{"compound": "(111) face-centered cubic Cu surface", "system": "8.4 Å film", "method": "PBEsol+D3", "density of states within about 0.2 eV of the Fermi energy [states/eV per atom]": 0.302}
{"compound": "(11-20) CGeSi2 surface", "space_group": "P3m1, No. 156", "system": "8.6 Å film", "method": "LDA", "density of states within about 0.2 eV of the Fermi energy [states/eV per atom]": 0.183}
{"compound": "SSeTi", "space_group": "P3m1, No. 156", "system": "2D form, 2 layers", "method": "PBE+D3(BJ)", "density of states within about 0.2 eV of the Fermi energy [states/eV per atom]": 0.242}
{"compound": "(110) B2 CoFe surface", "space_group": "Pm-3m, No. 221", "system": "5.9 Å film", "method": "GGA-PBEsol", "density of states within about 0.2 eV of the Fermi energy [states/eV per atom]": 0.729, "largest atomic spin magnetic moment [Bohr magnetons]": 2.820}